DFT results

formula & space group & method & remark & result \\
\hline
Sc2SbSe & P-6m2 & DFT-r2SCAN & - & electric field gradient Vzz at Sc -2.38 ×10²¹ V/m²; EFG asymmetry (Sc) 0.00; absolute value of the nuclear quadrupole coupling constant of scandium 12.7 MHz; highest nuclear quadrupole resonance frequency of scandium 2.72 MHz; electric field gradient Vzz at Sb 0.87 ×10²¹ V/m²; EFG asymmetry (Sb) 0.00 \\
YCuAu4Ga2 & R-3m & DFT-r2SCAN & metallic, and in good metals electrons carry most of the heat & B/G 4.09; longitudinal elastic wave velocity (vl) 3.42 km s⁻¹; transverse speed of sound 1.47 km s⁻¹; mean sound speed 1.66 km s⁻¹; Debye temp. 189 K; minimal lattice thermal conductivity (k_min) 0.51 W/m·K \\
Au3Ge2Sb2 & P-1 & DFT-r2SCAN & - & DOS at EF 0.39 per eV per atom \\
GaNb2Te4 & C2/m & r2SCAN+rVV10 & - & electric field gradient Vzz at Ga 1.92 ×10²¹ V/m²; EFG asymmetry (Ga) 0.26; absolute value of the nuclear quadrupole coupling constant of gallium 7.95 MHz; highest nuclear quadrupole resonance frequency of gallium 4.02 MHz; electric field gradient Vzz at Nb 3.60 ×10²¹ V/m²; EFG asymmetry (Nb) 0.67 \\
CuV(PO4)2 & P2_1/m & DFT-r2SCAN & - & mean atomic volume 11.2 Å³ per atom \\
ZrTi3In2N2 & P3m1 & DFT-r2SCAN & - & reflectance at 450 nm 49 %; reflectance at 550 nm 53 %; reflectance at 633 nm 54 %; reflectance at 650 nm 54 % \\
LiCaVO4 & Cmcm & DFT-HSE06 & - & theoretical minimum direct band gap 5.31 eV; theoretical E_gap with SO coupling 5.24 eV \\
HfSe & P6_3/mmc & DFT-r2SCAN & - & L* 74; CIELAB red-green coordinate a* 2; b* (CIELAB color) 0.00; C*ab 2 \\
Sr12MgZn6 & Im-3 & DFT-r2SCAN & - & total magnetic moment per atom 0.05 μB/atom \\
SrNi6Si4 & P-6m2 & DFT-r2SCAN & metallic, and in good metals electrons carry most of the heat & B/G 2.30; longitudinal elastic wave velocity (vl) 6.31 km s⁻¹; transverse speed of sound 3.31 km s⁻¹; mean sound speed 3.70 km s⁻¹; Debye temp. 470 K; minimal lattice thermal conductivity (k_min) 1.3 W/m·K \\
Ta5Ga2Ge & I4/mcm & DFT-r2SCAN & - & number of electrons in occupied 5d states per Ta atom 4.0; normalized first moment of the occupied Ta 5d projected density of states about EF -2.11 eV; number of electrons in occupied 4s states per Ga atom 1.0; normalized first moment of the occupied Ga 4s projected density of states about EF -7.38 eV; number of electrons in occupied 4p states per Ga atom 2.4; normalized first moment of the occupied Ga 4p projected density of states about EF -3.25 eV \\
Na3Ag5F8 & R-3m & DFT-r2SCAN & - & electron effective mass 0.52 m₀ \\
FrLiPbS2 & C2/m & r2SCAN+rVV10 shifted to the HSE06 gap & - & theoretical absorption threshold measured from the band-gap energy 0.11 eV; E_onset (direct absorption, α = 10/μm) 3.40 eV; absorption coefficient at 589 nm from direct transitions 0.00 per μm; ideal solar cell efficiency for a 0.5 μm thick absorber with direct absorption only 10.2 % \\
Ca2Au5Ga3 & P-4m2 & DFT-r2SCAN & - & N(EF) with SOC 0.33 per eV per atom \\
Sr(VO)2(AsO4)2 & P2_12_12_1 & r2SCAN+U & - & bulk elastic modulus 87 GPa \\
NiRhZn2 & P4/mmm & DFT-r2SCAN & - & electric field gradient Vzz at Zn 2.83 ×10²¹ V/m²; EFG asymmetry (Zn) 0.74; absolute value of the nuclear quadrupole coupling constant of zinc 8.36 MHz; highest nuclear quadrupole resonance frequency of zinc 2.31 MHz \\